Simulation summary

rutile WO2 in P42/mnm, +3% biaxial strain in the (001) plane by GGA-PBEsol → DOS within ~0.2 eV of EF 0.226 states/eV per atom
monoclinic CoNi3GeSi3 in #6, +1.2% (001) biaxial strain by DFT-LDA → DOS within ~0.2 eV of EF 0.270 states/eV per atom, E_strained − E_unstrained 3.259 meV atom⁻¹, mean biaxial stress (tension positive) 3.663 GPa
trigonal ZrMoN2 in #164, +1% strain applied along the [0001] axis by GGA-PBEsol → DOS within ~0.2 eV of EF 0.297 states/eV per atom, E_strained − E_unstrained 2.046 meV atom⁻¹, longitudinal stress in uniaxial tension (+) or compression (−) 6.162 GPa
trigonal B2NP in #164 by DFT-LDA → DOS within ~0.2 eV of EF 0.097 states/eV per atom
tetragonal BiVSi2S2 in #99, using the ScVSi2S2 cell parameters by revTPSS → DOS within ~0.2 eV of EF 0.520 states/eV per atom
orthorhombic TiNbCu2 in #25, at a pressure of 4 GPa by GGA-PBE → DOS within ~0.2 eV of EF 0.715 states/eV per atom, mean magnitude of the group velocity on the Fermi surface 3.856 10⁵ m/s
orthorhombic MoMnO4 in #65 by rSCAN → DOS within ~0.2 eV of EF 0.345 states/eV per atom, electron spin polarization in an energy window around EF 25.43 %, maximum spin magnetic moment on a single atom 3.278 Bohr magnetons
siderite (FeCO3) in #167, using the MnCO3 cell parameters by DFT-LDA → DOS within ~0.2 eV of EF 1.399 states/eV per atom, maximum spin magnetic moment on a single atom 3.518 Bohr magnetons [experimental value: unstrained FeCO3 (calcite type, R-3c): ordered moment 5 μB (for Fe, neutron diffraction)]